DFT results

According to DFT-r2SCAN, the (011) surface of Sc6Fe2Al (space group Immm) has a surface energy of 1.48 J m⁻².

According to r2SCAN+rVV10, a (100)-oriented Rb2Li2GeO4 surface (space group P-1) has a surface energy of 0.60 J m⁻².

At the r2SCAN+rVV10 level, a (010)-oriented HgZn2Te3 surface (space group Imm2) shows a surface energy of 0.37 J m⁻².

At the DFT-r2SCAN level, a (001)-oriented ZrTi3N surface (space group Cmcm) shows a surface energy of 1.99 J m⁻².

According to r2SCAN+rVV10, a (221)-oriented Tl8S3Cl2 surface (space group C2/m) has a surface energy of 0.26 J m⁻².

According to DFT-r2SCAN, a (110)-oriented Ga2SiS surface (space group I-42d) has a surface energy of 0.76 J m⁻².

According to r2SCAN+rVV10, a (011)-oriented cesium tungstate surface (space group Pnma) has a surface energy of 0.36 J m⁻².

At the DFT-r2SCAN level, a (211)-oriented AuCu3-type YbTl3 surface shows a surface energy of 0.61 J m⁻².

According to r2SCAN+rVV10, a (112)-oriented Li4CdIn3 surface (space group P-4m2) has a surface energy of 0.85 J m⁻².

At the DFT-r2SCAN level, a (103)-oriented BaLaMgRuO6 surface (space group I-4) shows a surface energy of 1.35 J m⁻².

According to DFT-r2SCAN, a (010)-oriented ordered Mg0.75Hg0.25S surface (space group Pmn2_1) has a surface energy of 0.44 J m⁻².

At the r2SCAN+rVV10 level, a (211)-oriented ordered Mg0.8Cd0.2Te surface (space group I-4) shows a surface energy of 0.59 J m⁻².